Simulation summary

Task: estimate the rev-vdW-DF2 result for SiCl2OCH(CH2N(CH3)2)(CH3) at the Si-terminated NiSi2 (111) surface.
Answer: longest Si-Cl bond length within the adsorbate 2.08 Å